First-principles data

LAK on r2SCAN geometries predicts that an In atom (bonded to 5 O; 2.54 Å from the defect) at interstitial H (charge -1; as a hydroxyl; nearest metals In at 2.5 Å, In at 2.6 Å, In at 2.8 Å, In at 2.8 Å and In at 3.0 Å) in amorphous In2O3 (remark: such values missed their lab check, which had only other elements; a learned potential made the glass; it may ionize in a larger cell; metals trap two of the electrons, and in HSE06 such forms are almost never as stable as charge +1; includes a lasting rearrangement of the glass) has a ¹¹⁵In quadrupolar coupling constant C_Q of -229 MHz. RPBE//rev-vdW-DF2 gives the reaction Ir(CH2CHCHCH2)(Cp)* + O* → Ir(Cp)* + CH2CHCHCH2O* on Ir(211) precovered with 7.7 O per nm² (surface cell area 1.82 nm²) (remark: the barrier may be too high, as the path starts above the reactants' lowest state; the barrier may be too low, as DFT didn't follow the whole path; DFT didn't follow the whole path) a barrier height from the separately adsorbed reactants of 1.64 eV. r2SCAN on HSE06 geometries predicts that the (Hf_Al–V_Al) defect complex in AlN (aluminum nitride) (charge 0, spin 1, about Cs symmetry, nucleus: N with 3 Al at 1.87 to 1.89 Å, with the most spin, mean of 2 alike) has a ¹⁴N NQCC of 5.38 MHz and a ∫(ρ↑ − ρ↓) dV over the atom's Voronoi cell of 0.811 electrons. r2SCAN-D4/SMD//B3LYP-D4 predicts that the reaction of Si(OSiH3)2(OH)–OSiH3 (model compound for SiO2) with H3PO4 and the H3O⁺ ion that cleaves the Si–O linkage in water (reactants plus 3 explicit H2O, preformed etchant complex conc. 1 M, associative mechanism) (remark: this method missed its lab check) has a free energy of the product complex with respect to the isolated reactants at 25 °C of 39.8 kJ mol⁻¹. PBE0-D3(BJ)/SMD//B3LYP-D4 gives the tin silicate model compound SiF3-OSn(OH)3 undergoing Si–O cleavage by HF2⁻ in aqueous medium (3 additional explicit water molecules, 1 M etchant, associative mechanism) (remark: this method missed its lab check; another path, with a much lower barrier, may be taken instead; the metal has fewer neighbors than in many solids, so may react far more easily than its film; the metal may hold too few waters; forms with a further bridge, which can be much lower, were left out) a largest free energy barrier at 25 °C measured from the reactants or any preceding minimum of 25.2 kJ mol⁻¹ and a log10 of the pseudo-first-order Eyring rate constant per bond in s⁻¹ at 25 °C and 1 mol/L etchant of 8.4. HSE gives C on N's site with added H near the interface of SiO2 on the polar faces of GaN (distance from interface 1 3.9 Å, within GaN, (0001) Ga-face in contact with SiO2) (remark: one site in one model; not checked against measurements) a hydrogen binding energy relative to the interstitial 4.8 Å inside GaN, with the Fermi level at the valence band maximum of GaN (positive if bound) of 0.31 eV, a dissociation energy to interstitial H 4.8 Å inside the GaN, Fermi level at the middle of the GaN band gap of 1.31 eV and a H binding energy, interstitial reference 4.8 Å into the GaN (positive = bound), n-type limit with EF at the GaN CBM of 0.55 eV. rev-vdW-DF2 predicts that Cu(hfac)(cod) adsorbed on Al-terminated θ-CuAl2(001) precovered with 1.6 CH3CH(CH2)CH3 per nm² (1.83 nm² cell, cod: 1,5-cyclooctadiene, hfac: hexafluoroacetylacetonate) (remark: the surface itself rearranges; an adsorbed state may be short-lived; it may split as it lands; the layer has a lower arrangement that the search missed) has a r(Cu–O) within the adsorbate of 2.14 Å and a length of the longest C-F bond within the adsorbed species of 1.37 Å. HSE06+D3(BJ) gives the oxygen vacancy (V_O) close to the interface of SnO(001) with amorphous Al2O3 (2.7 Å into the SnO from interface 1, total charge 0, reaction: the O vacancy + H2 → 2 H on its cations) (remark: one path at one site in one model; not checked against measurements) an energy of the reaction-path starting point relative to the neutral site and H2 at infinite separation of -0.10 eV, an energy of the transition state with respect to the neutral site plus free H2 of 1.03 eV and an energy of the final state with respect to the neutral site plus free H2 of 0.09 eV. HSE06 on r2SCAN geometries gives an O atom (bonded to 1 In and 3 Zn; 3.03 Å from the defect) at an O vacancy holding one H (charge -1; as H on metal; the missing O was bonded to 4 Zn; nearest metals Zn at 1.8 Å, Zn at 1.9 Å, Zn at 2.1 Å, Zn at 2.1 Å and Ga at 3.5 Å) in amorphous In-Ga-Zn oxide (In:Ga:Zn = 5:1:6) (remark: such values missed their lab check; a learned potential made the glass; it may ionize in a larger cell; metals trap two of the electrons, and in HSE06 such forms are almost never as stable as charge +1) a nuclear quadrupole coupling constant C_Q of ¹⁷O of 1.93 MHz. HSE gives the (F_O–Sr_La) defect complex in hexagonal La2O3 (charge +1, spin 1/2, on the O site with 6 La at a mean 2.73 Å, about C1 symmetry, nucleus: Sr with 6 O at 2.38 to 2.83 Å and 1 F at 2.82 Å, part of the defect, 2.83 Å from the atom with the most spin) (remark: a lower, rearranged state exists) a ⁸⁷Sr quadrupolar coupling constant CQ of 54.1 MHz, a nuclear quadrupole coupling asymmetry η of 0.19, a ∫(ρ↑ − ρ↓) dV over the atom's Voronoi cell of 0.000 electrons, a l = 0 projected spin population in the atom's PAW sphere of -0.003 electrons, a net p-electron spin within the atom's projector augmented-wave sphere of 0.001 electrons and a d-orbital spin population in the atom's PAW sphere of -0.001 electrons. GGA-PBEsol predicts that Pt segregant at the Al-terminated Rh(111)/α-Al2O3(0001) coincidence interface (solute coverage 1 atom per 0.75 nm², 3:1 coincidence cell, 30° rotation, Al2O3 strained -2.2% and -2.2%) (remark: the same calculation in r2SCAN missed its lab check; an idealized interface, with no sites tried inside the Al2O3; the cell's two interfaces act on each other across the thin layer) has a Rice-Wang change in cleavage work per impurity atom (negative when embrittling), impurity left on the Rh side of the cleaved interface of -0.37 eV. rev-vdW-DF2 gives CH3N(CH)CH on the Al/Ru-terminated (110) surface of RuAl a Bader net charge Q_ads of -0.45 e, a ΔWF on adsorption, 1.01 nm² per adsorbate of -1.13 eV and a harmonic ν_max of the adsorbate of 3058 cm^-1. HISS gives a dangling bond of C3≡Si• type near the Al2O3/4H-SiC(0001) interface (0.8 Å into the 4H-SiC from interface 1, the Si face, (0001), of 4H-SiC against Al2O3, total charge 0, reaction: Si• + HCl → Si-Cl + H) (remark: one path at one site in one model; the start was held apart, and is no minimum; not checked against measurements) an EIS relative to neutral DB + HCl(g) of 1.10 eV. r²SCAN predicts that P bound to the Ni vacancy in cubic Ni3Si (nickel silicide) (space group Pm-3m, #221) (remark: not checked against measurements; the small cell strains the interstitial, raising its energy) has a log10 of the vacancy concentration per host atom required to trap 50% of the P at 100 °C of -56.6, a log10 of the vacancy concentration per host atom required to trap 50% of the P at 400 °C of -31.6 and a log10 of the vacancy concentration per host atom required to trap 50% of the P at 800 °C of -20.0. RPBE//r2SCAN+rVV10 gives the reaction Al* + 3 F* + 2 HCl(g) → Al vacancy + AlFCl2(g) + 2 HF(g) at a top Al atom (originally bonded to 6 F) on α-AlF3(01-12) at the hexacoordinated surface site (1.92 nm² surface cell) (remark: r2SCAN+rVV10 missed its lab check on which materials etch) an overall reaction energy per removed atom of 3.72 eV. r²SCAN gives an O atom (bonded to 1 Ga and 3 Zn; 3.72 Å from the defect) at an O vacancy holding two H (charge 0; as two H on metals; the missing O was bonded to 1 Ga and 3 Zn; nearest metals Ga at 1.7 Å, Zn at 2.2 Å, Zn at 2.4 Å, Zn at 2.5 Å and Zn at 3.3 Å) in amorphous gallium-zinc oxide (1:2 Ga:Zn) (remark: not checked against measurements; a learned potential made the glass; includes a lasting rearrangement of the glass; with the core hole its sign may differ) an O 1s binding energy shift without final-state effects, relative to the O average in the defect-free film of 0.33 eV and an O 1s binding energy shift without final-state effects, relative to the same atom in the absence of the defect of 0.04 eV. harmonic transition-state theory on rev-vdW-DF2 gives the reaction Co(CO)3* → Co(CO)2* + CO* on Si-terminated CoSi2(111) (remark: this method missed its lab check on barriers; the barrier may be far too high, as the top wasn't joined to the reactant; no saddle, as the path falls straight to the products) a log10 of the rate constant of the forward reaction in s⁻¹ at 200 °C of 7.7, a log10 of the rate constant of the forward reaction in s⁻¹ at 300 °C of 8.5, a log10 of the rate constant of the forward reaction in s⁻¹ at 400 °C of 9.1 and a log10 of the backward rate constant in site⁻¹ s⁻¹ at 300 °C and unit coverages of -0.3. r2SCAN+rVV10 predicts that Bi_3 cluster on Ru(0001) fully covered with H occupying the fcc hollow sites (most stable configuration found, no reaction with the surface) (remark: this method missed its lab check; includes the adatoms' reaction with the surface's H) has a cluster binding energy per atom vs. separated adatoms on the surface (positive = bound) of -0.10 eV and an energy to remove one atom from the cluster as an isolated adatom of -0.20 eV. HSE predicts that the Pd_As defect in monoclinic As2Se3 (occupying 4e with 3 Se neighbours at an average 2.42 Å) (remark: a charge may not be stable; a further charge may be stable) has a lower limit of the stable charge states of -3 e. r²SCAN gives an In atom (bonded to 5 O; 3.08 Å from the defect) at an O vacancy holding one H (charge -1; as H on metal; the missing O was bonded to 3 In; nearest metals In at 2.0 Å, In at 2.1 Å, In at 2.3 Å, In at 3.1 Å and In at 3.3 Å) in amorphous mixed oxide of indium, gallium and zinc in the atomic proportions 4:1:1 (remark: such values missed their lab check, which had only other elements; a learned potential made the glass; metals trap two of the electrons, and in HSE06 such forms are almost never as stable as charge +1; includes a lasting rearrangement of the glass) a ¹¹⁵In quadrupolar coupling constant C_Q of 221 MHz and an asymmetry parameter of the nuclear quadrupole interaction of 0.54. r2SCAN+rVV10 gives a gain peak (mostly the antisymmetric C-H stretch of CH3 bonded to C; the lower in wavenumber of 2 such) in the infrared difference spectrum (after less before, reacting groups only, field normal to the surface, 20 cm-1 line width) of the step Si-H* + Hf(MeCp)2Me(OMe) → Si-Hf(MeCp)2(OMe)* + CH4 on Si(100)-(2×1) with the dangling bond of each dimer atom saturated by H (cell area 1.2 nm²) (remark: not checked against measurements; the product may have lower forms) an integrated absorption intensity A gained per cell, as for one IR line of equal height of 2.6 km/mol. PBE0-D3(BJ) on r2SCAN+rVV10 geometries predicts that the reaction Si-C + HCl → Si-Cl + H-C of one molecule with one Si-C bond in Si40O40N18C10H14 model of amorphous SiOCN with 11 at.% hydrogen (attack at the Si of one SiO3C1 unit, 1.98 Å bond picked for low saddle-point energy, leaving C attached to 2 H and 2 Si at 101°, 102° and 140° to this bond) (remark: the same calculation in r2SCAN+rVV10 missed its lab check on reaction energies; the glass is a bond-switching model; includes a lasting rearrangement of the glass) has an E(product) − E(empty glass) − E(free molecule) of -2.91 eV. HSE gives the Si_Sb defect in stibnite S3Sb2 (at the 4c position, 5 × S at ⟨d⟩ = 2.70 Å) (remark: not checked against measurements) a q_max (stable charge states) of 1 e and a lower limit of the stable charge states of -1 e. HISS predicts that an N dangling bond (backed by two Si) with added CH3 near the interface of nitrided SiO2 on Si(001) (2.0 Å into the amorphous SiO2 from interface 2) (remark: one site in one model; the site was built around H, so may be tight; a lower structure may be missing; not checked against measurements) has an energy released on binding a free CH3 radical (positive if bound), charge 0 throughout of 2.72 eV, a binding energy (positive if bound) relative to a free CH3 radical, Fermi level at the VBM of Si of 2.72 eV, a CH3-radical binding energy, positive if bound, Fermi level at the gap center of Si of 2.07 eV and a CH3 binding energy vs. the free radical, positive when bound, EF at the Si CBM of 1.36 eV. rev-vdW-DF2 predicts that an ordered monolayer of C6H6O (R-OH → RO* + ½ H2, R = phenyl) on bare Ag(111) (3.97 molecules per nm², 2 per cell) (remark: not checked against measurements) has a grafting energy per molecule from the vapour onto the ungrafted surface (favourable when negative) of -0.17 eV, an energy change per unit area on reaction of the gas with the uncoated surface (negative if energy is released) of -0.7 eV/nm² and a work function Φ of the uncoated substrate of 4.79 eV. HSE06-D3(BJ)//r2SCAN+rVV10 predicts that the reaction NH2* → NH* + H* (decomposition of an adsorbed fragment; the group's H moves to a surface Si atom that is bonded to its site) at the two atoms of one dimer (Si-NH2 and bare Si) on otherwise H-covered 3C-SiC(001)-2×1 (1.52 nm² cell) (remark: not checked against measurements; other bonds change too; the reference surface relaxed to a lower form) has a reaction energy, E(products) − E(reactants) of 2.01 eV. r2SCAN+rVV10 gives PtSSe/HfS2 heterobilayer (top/bottom) in AbC/BaC stacking, upper layer S-Pt-Se bottom to top (stacking listed bottom to top, anions in uppercase, layers strained to a common in-plane lattice constant) (remark: not checked against measurements) a theoretical band-gap energy of 1.13 eV. ωB97M-V//ωB97X-D3(BJ) gives the gas-phase dissociation Sc(OH)(OEt)2⁺ → Sc(OH)(OEt) + OEt⁺ (rearranged) (remark: not checked against measurements) a fragmentation energy at 0 K of 2.30 eV. CCSD(T)//ωB97X-D3(BJ) gives the gas-phase dissociative ionization e⁻ + SeMe(NHtBu) → SeMe⁺ + NHtBu + 2 e⁻ (remark: not checked against measurements) a thermochemical threshold at 0 K of 11.19 eV. HSE06-D3(BJ) on r2SCAN+rVV10 geometries predicts that one B atom on suspended single-layer hexagonal BN containing a one-ring (six-atom) vacancy with 6 edge atoms each passivated by a single H (remark: barely checked against measurements; a lower state that displaces an atom of the sheet isn't counted) has an E_ads at the preferred site (vs. isolated atom, > 0 if bound) of 1.10 eV and a deepest-site energy with respect to the adsorbed atom on the undefected layer of -0.51 eV. rev-vdW-DF2 predicts that an ordered monolayer of the amine C18H39N (R-NH2 → RNH2*, R = octadecyl) on adsorbate-free Cu(110) surface (2-molecule cell, 4.46 molecules/nm²) has a number of gauche defects in the tails of 0 per cell, an average number of bonds to the surface of 1 per molecule and a bond length ⟨r(N_mol–Cu_surf)⟩ of 2.10 Å. r²SCAN gives a suspended (0001)-oriented film, 0.7 nm in thickness, of hexagonal Ti (space group P63/mmc, #194) (3-layer slab) (remark: magnetic here, unlike the bulk, perhaps spuriously; functionals differ widely on its moments) a DOS at EF of 1.18 states/(eV atom).